Calculated properties

ordered Si<sub>0.5</sub>Sn<sub>0.5</sub> in Fmmm, (001) slab, film thickness: 16.4 Å, termination: H by DFT-PBEsol → density of electronic states g(E) within roughly 0.2 eV on either side of the Fermi level 0.060 states/eV per atom, surface energy referenced to the bulk and molecular H<sub>2</sub> 0.738 J m-2
ZrPd<sub>3</sub> in I4/mmm, (100) slab, slab thickness = 4.0 Å by DFT (r2SCAN) → density of electronic states g(E) within roughly 0.2 eV on either side of the Fermi level 0.726 states/eV per atom
TaMoN in R3m, (11-20) slab, slab thickness = 7.4 Å by hybrid DFT (HSE06) → density of electronic states g(E) within roughly 0.2 eV on either side of the Fermi level 0.411 states/eV per atom
SrZnGa in P6<sub>3</sub>/mmc, (11-20) slab, slab thickness = 6.8 Å by HISS+SOC (remark: doubtful) → density of electronic states g(E) within roughly 0.2 eV on either side of the Fermi level 0.628 states/eV per atom
BaCuSn in C2/m, (010) surface, 4.4 Å film by hybrid DFT (HSE06) → density of electronic states g(E) within roughly 0.2 eV on either side of the Fermi level 0.449 states/eV per atom
Ti<sub>2</sub>Ta<sub>5</sub> in I4/mmm, (100) slab, slab thickness = 4.9 Å by DFT-PBEsol → density of electronic states g(E) within roughly 0.2 eV on either side of the Fermi level 1.059 states/eV per atom
Ba2PtSi in R3m, (11-20) surface, 6.5 Å film by DFT (r2SCAN) → density of electronic states g(E) within roughly 0.2 eV on either side of the Fermi level 1.038 states/eV per atom
Mg4PtPdGe2 in P-6m2, (11-20) surface, 8.8 Å film by hybrid DFT (HSE06) → density of electronic states g(E) within roughly 0.2 eV on either side of the Fermi level 0.180 states/eV per atom
Sr2MgAu, (110) film, about 8 Å thick (on the ordered crystal's own axes), with Ag for the outermost Au by hybrid DFT (HSE06) (remark: doubtful) → density of electronic states g(E) within roughly 0.2 eV on either side of the Fermi level 0.710 states/eV per atom
La<sub>3</sub>Ir<sub>2</sub>PtSn<sub>3</sub> in P-62m, (10-10) slab, slab thickness = 19.4 Å by DFT (r2SCAN) → density of electronic states g(E) within roughly 0.2 eV on either side of the Fermi level 0.502 states/eV per atom
Ag<sub>4</sub>CuZn<sub>5</sub> in P4/mmm, (101) slab, slab thickness = 11.5 Å by hybrid DFT (HSE06) → density of electronic states g(E) within roughly 0.2 eV on either side of the Fermi level 0.221 states/eV per atom
LaInAl in P-6m2 by DFT-PBEsol → density of electronic states g(E) within roughly 0.2 eV on either side of the Fermi level 0.526 states/eV per atom, Fermi velocity averaged over the Fermi surface 4.887 10⁵ m/s, Voigt–Reuss–Hill shear modulus 42.70 GPa, Hill-averaged Young's modulus 104.6 GPa, elastic stiffness c11 140.3 GPa, elastic stiffness c12 32.55 GPa